Calculated properties

crystal & space group & system & theory & result \\
\hline
Y2AsTe & C2/m, No. 12 & - & PBEsol & D(E) averaged from about 0.4 eV below to about 0.4 eV above EF 0.365 states/eV per atom \\
Sr3Au2Sn3Pb & Cm & - & SOGGA & D(E) averaged from about 0.4 eV below to about 0.4 eV above EF 0.417 states/eV per atom; ΔH_mix relative to Sr3Au2Sn4 (C2/m) and Sr3Au2Pb4 (C2/m) 5.816 meV atom⁻¹ \\
Co-Ni-Sn compound CoNi2Sn4 & R-3m, No. 166 & - & LDA & D(E) averaged from about 0.4 eV below to about 0.4 eV above EF 0.583 states/eV per atom \\
yttrium nickel zinc silicide (YNiZnSi2) & I-4m2, No. 119 & - & PBEsol & D(E) averaged from about 0.4 eV below to about 0.4 eV above EF 0.245 states/eV per atom \\
zinc lead selenide (Zn3PbSe4) & Pm-3m, No. 221 & - & HISS & D(E) averaged from about 0.4 eV below to about 0.4 eV above EF 0.127 states/eV per atom; shear modulus (VRH average) 33.54 GPa; Young's modulus (Voigt–Reuss–Hill average) 86.78 GPa; Poisson's ratio (Hill) 0.294; longitudinal acoustic velocity (polycrystalline average) 4.066 km s⁻¹; polycrystalline transverse sound velocity 2.197 km s⁻¹ \\
Sc-Ir compound Sc4Ir3 & R-3m, No. 166 & La_Sc center (7-fold site), 1 in every 16 substituted & HSE03 & D(E) averaged from about 0.4 eV below to about 0.4 eV above EF 0.443 states/eV per atom \\
cobalt nickel germanide (Co5Ni2Ge4) & P3m1, No. 156 & neutral Ge_Co center (next to 1 Co, 6 Ge and 4 Ni), periodic cell with 33 atoms & PBEsol & D(E) averaged from about 0.4 eV below to about 0.4 eV above EF 0.907 states/eV per atom; electron spin polarization in an energy window around EF -6.45 %; total spin magnetic moment of the cell 1.564 μB; largest local magnetic moment (spin contribution) 0.466 μB \\
FeNbGe2 & P4/nmm & V substituting for Nb, 1 in 8 & r²SCAN+rVV10 & D(E) averaged from about 0.4 eV below to about 0.4 eV above EF 0.360 states/eV per atom; electron spin polarization in an energy window around EF -31.51 %; total spin magnetic moment of the cell 24.23 μB; largest local magnetic moment (spin contribution) 2.868 μB \\
Sr-Ag-In compound Sr3Ag2In9 & C2/m, No. 12 & - & optB88-vdW & D(E) averaged from about 0.4 eV below to about 0.4 eV above EF 0.315 states/eV per atom \\
Zr6CuGa2 & P31m & Cd substituting for Ga, 1 in 12 & optPBE-vdW & D(E) averaged from about 0.4 eV below to about 0.4 eV above EF 1.160 states/eV per atom \\
In2Al4N3P3 & P1, No. 1 & - & HSE06 & D(E) averaged from about 0.4 eV below to about 0.4 eV above EF 0.062 states/eV per atom \\
Ti-Cr-Mn-Ir compound Ti6CrMn3Ir2 & Amm2, No. 38 & - & HSE06 & D(E) averaged from about 0.4 eV below to about 0.4 eV above EF 0.211 states/eV per atom; electron spin polarization in an energy window around EF -49.84 %; largest local magnetic moment (spin contribution) 3.164 μB \\